Compound & Space group & System & Method & Result \\
\hline
hafnium oxide & Pmn21, No. 31 & +2.25% shear strain between [100] and [010] & DFT (LDA) & strain-induced change in total energy 1.769 meV per atom; τ_shear 2.360 GPa \\
CdRuNi2C & P4/mmm & +4.5% uniaxial strain along [100] & MACE-MPA-0 (machine-learned potential) & strain-induced change in total energy 11.44 meV per atom; σ (uniaxial, tension positive) 6.426 GPa \\
ZnPd2Pt5 & I4/mmm, No. 139 & +2.4% biaxial strain in the (100) plane & PET-OMAD-S (machine-learned potential) & strain-induced change in total energy 8.979 meV per atom; mean biaxial stress (tension positive) 3.803 GPa \\
Pb4MgS5 & R-3m, No. 166 & -1.5% uniaxial strain along [11-20] & DFT (r2SCAN) & strain-induced change in total energy 1.152 meV per atom; σ (uniaxial, tension positive) -0.966 GPa \\
BaTi2O5 & C2/m & +1.12% shear strain between [100] and [010] & SevenNet-l3i5 (machine-learned potential) & strain-induced change in total energy -1.310 meV per atom; τ_shear 0.761 GPa \\
Pt5Rh2 & C2/m, No. 12 & +2% uniaxial strain along [100], other dimensions held & PET-OMAD-S (machine-learned potential) & strain-induced change in total energy 6.694 meV per atom; σ (uniaxial, tension positive) 7.213 GPa \\
AlPt8 & I4/mmm, No. 139 & -1% uniaxial strain along [001] & GFN1-xTB (tight binding) & strain-induced change in total energy 0.425 meV per atom; σ (uniaxial, tension positive) -0.909 GPa \\
Hf2W2N3 & Imm2 & -2% biaxial strain in the (010) plane & MACE-MPA-0 (machine-learned potential) & strain-induced change in total energy 16.45 meV per atom; mean biaxial stress (tension positive) -11.54 GPa \\
Sr2SnO4 & P21/c & -0.8% uniaxial strain along [010] & SevenNet-0 (machine-learned potential) & strain-induced change in total energy 0.342 meV per atom; σ (uniaxial, tension positive) -0.811 GPa \\
NaCl-type lutetium bismuthide & - & -1.5% uniaxial strain along [001], other dimensions held & PET-OMAD-S (machine-learned potential) & strain-induced change in total energy 2.859 meV per atom; σ (uniaxial, tension positive) -2.013 GPa \\
TaLa2LiO6 & P21/c, No. 14 & +1.2% shear strain between [100] and [010] & TM & strain-induced change in total energy 0.319 meV per atom; τ_shear 0.647 GPa \\
Al8GaInAs4P6 & Pm, No. 6 & -0.75% biaxial strain in the (001) plane & PET-OMAD-S (machine-learned potential) & strain-induced change in total energy 1.207 meV per atom; mean biaxial stress (tension positive) -1.209 GPa \\
thortveitite-type indium disilicate & - & -4.5% biaxial strain in the (010) plane, other dimensions held & DFT (r2SCAN) & strain-induced change in total energy 69.63 meV per atom; mean biaxial stress (tension positive) -21.98 GPa \\
YBO2Se & Cmc21, No. 36 & +2.4% uniaxial strain along [010], other dimensions held & DFT (PBEsol) & strain-induced change in total energy 2.101 meV per atom; σ (uniaxial, tension positive) 1.649 GPa \\
PdZrSi & Pnma, No. 62 & +4.5% biaxial strain in the (001) plane & DFT (PBEsol) & strain-induced change in total energy 59.31 meV per atom; mean biaxial stress (tension positive) 12.15 GPa \\
plutonium trifluoride & P63/mmc, No. 194 & +2.4% uniaxial strain along [11-20] & PET-OMat-S (machine-learned potential) & strain-induced change in total energy 1.165 meV per atom; σ (uniaxial, tension positive) 1.452 GPa \\
Fe2YLaCSi2 & Cm, No. 8 & -1.2% uniaxial strain along [010] & SevenNet-0 (machine-learned potential) & strain-induced change in total energy 0.809 meV per atom; σ (uniaxial, tension positive) -1.254 GPa \\
L10 FeNi & P4/mmm, No. 123 & +0.75% uniaxial strain along [110] & MEAM (force field) & strain-induced change in total energy 0.167 meV per atom; σ (uniaxial, tension positive) 0.624 GPa \\
Cu9Ca2Sr & R-3m, No. 166 & -3% biaxial strain in the (0001) plane, other dimensions held & PET-OMat-S (machine-learned potential) & strain-induced change in total energy 15.01 meV per atom; mean biaxial stress (tension positive) -5.199 GPa \\
Fe6BSi2 & P-62m, No. 189 & +1.5% biaxial strain in the (0001) plane & PET-OMat-S (machine-learned potential) & strain-induced change in total energy 4.716 meV per atom; mean biaxial stress (tension positive) 4.774 GPa \\
MgHg5S2Te4 & P3m1 & +2.4% biaxial strain in the (0001) plane & DFT (LDA) & strain-induced change in total energy 8.471 meV per atom; mean biaxial stress (tension positive) 1.872 GPa \\
In2F3 & C2/m & +0.75% biaxial strain in the (001) plane & DFT (r2SCAN) & strain-induced change in total energy 0.172 meV per atom; mean biaxial stress (tension positive) 0.501 GPa \\
scandium phosphide & P-6m2, No. 187 & +3% uniaxial strain along [11-20], other dimensions held & CHGNet 0.3.0 (machine-learned potential) & strain-induced change in total energy 7.243 meV per atom; σ (uniaxial, tension positive) 3.722 GPa \\
FeCoNi2 & I4/mmm & +2.4% biaxial strain in the (001) plane & PET-OMat-S (machine-learned potential) & strain-induced change in total energy 9.591 meV per atom; mean biaxial stress (tension positive) 5.471 GPa \\